DFT results

[r²SCAN] CsFe₂GeAs (I4mm, #107): shear modulus of elasticity = 14 GPa, tensile modulus = 36 GPa
[r²SCANh] Cu₄HfSe₄ (R3m, #160): calculated min. direct gap = 0.67 eV, crystallographic density Dx = 6.57 g cm⁻³, energy relative to competing phases = 34 meV/atom
[r²SCAN+rVV10] Ta₄OsSb₄ (I4/m, #87): E_form = -0.13 eV atom⁻¹
[r²SCAN+rVV10] Cs2KSb (P63/mmc), temperature: 300: lattice thermal conductivity along [001] at 300 K obtained by solving the BTE with r2SCAN force constants = 0.66 W/(m·K)
[r²SCAN] ScVCoB₆ (Pbam, #55): V/N = 8.2 A^3/atom
[full matrix elements in PBEsol, on HSE06's bands] Cs2NaPt3RhTe6 (R-3m), carriers: holes (remark: not converged): hole mobility calculated with full matrix elements = 86 cm2/V·s
[r²SCAN] CaNbN2 (R-3m): shear modulus of elasticity = 147 GPa, tensile modulus = 357 GPa
[r²SCAN+U] Cu2Be5SiO8 (P2/m): V/N = 7.8 A^3/atom